With transition-state theory on r²SCAN+rVV10, we obtain for a single W adatom on W(110) with Ge in a quarter of its top layer (remark: not checked against measurements; the added element's arrangement is assumed) a single-path hopping rate in the most favorable direction at 25 °C of 1e-06 s⁻¹, a single-path hopping rate in the most favorable direction at 100 °C of 0.0051 s⁻¹, a single-path hopping rate in the most favorable direction at 250 °C of 81 s⁻¹ and a single-path hopping rate in the most favorable direction at 400 °C of 17000 s⁻¹.